| Crystal | Case | Functional | Remark | Barrier to jump into a neighbouring Ru vacancy [eV] | Vacancy-assisted diffusion activation energy measured from the Ru self-diffusion value (difference of migration barriers, less the binding to the vacancy) [eV] |
|---|---|---|---|---|---|
| Ga on Ru's site in amorphous Ru46W28N26 | mean over sites | PBEsol on r2SCAN geometries | not checked against measurements; a learned potential made the glass; only 1 site gave a value; sites were chosen for an easy hop of the host's atom | 0.20 | -0.67 |